DFT results

At the DD-RSH-CAM level, interstitial Al in rhombohedral Bi2Se3 (R-3m) shows a closest aluminum–selenium distance, charge state +3 of 2.34 Å.